Q: What does r²SCAN give for RhNb in P2$_1$/m, No. 11?
A: The density of electronic states g(E) within roughly 0.2 eV on either side of the Fermi level is 0.683 states/eV per atom and the average Fermi velocity is 4.906 10⁵ m/s.